- orthorhombic cesium cadmium zinc fluoride CsCdZnF<sub>6</sub> (No. 74): r2SCAN (ρλ)_max (worst transport axis) 92.3 ×10⁻¹⁶ Ω m², spin polarization of the current -100 %
- orthorhombic tantalum vanadium carbide TaV<sub>3</sub>C (No. 62): r2SCAN (ρλ)_max (worst transport axis) 23.3 ×10⁻¹⁶ Ω m²
- hexagonal La-Hf-Bi compound La<sub>3</sub>HfBi<sub>5</sub> (No. 193): r2SCAN+rVV10 (ρλ)_max (worst transport axis) 73.2 ×10⁻¹⁶ Ω m²
- tetragonal Mg-Cu-Au compound Mg<sub>4</sub>CuAu<sub>5</sub> (No. 123): r2SCAN (ρλ)_max (worst transport axis) 11.7 ×10⁻¹⁶ Ω m²
- tetragonal La-Mg-In compound La<sub>5</sub>Mg<sub>4</sub>In (No. 123): r2SCAN (ρλ)_max (worst transport axis) 55.2 ×10⁻¹⁶ Ω m², spin polarization of the current 1 %
- tetragonal Ca-Mg-In compound CaMg<sub>2</sub>In<sub>4</sub> (No. 139): r2SCAN (ρλ)_max (worst transport axis) 13.0 ×10⁻¹⁶ Ω m²
- tetragonal Rh-Ir-Pt compound Rh<sub>12</sub>Ir<sub>3</sub>Pt (No. 123): r2SCAN (ρλ)_max (worst transport axis) 5.52 ×10⁻¹⁶ Ω m²
- tetragonal Pd-Au-Bi compound Pd<sub>15</sub>AuBi<sub>4</sub> (No. 123): r2SCAN (ρλ)_max (worst transport axis) 55.8 ×10⁻¹⁶ Ω m²